Na4CoO4 (P-1): calculated and measured properties

Density. Calculations give 2.94 g/cm³ with r2SCAN+U, 2.81 g/cm³ with PBE and 2.94 g/cm³ with r2SCAN. Experiment gives 2.87 g/cm³ (triclinic, directly measured, not X-ray density).